Task: estimate the PBE+D3(BJ) result for ZrPbSe4 [P-3m1].
Answer: electronic DOS in a window of about ±0.4 eV centered on the Fermi energy 0.408 states/eV per atom

Task: estimate the PBE+D3(BJ) result for ordered TiSSe0.25Te0.75 [Pm].
Answer: electronic DOS in a window of about ±0.4 eV centered on the Fermi energy 0.576 states/eV per atom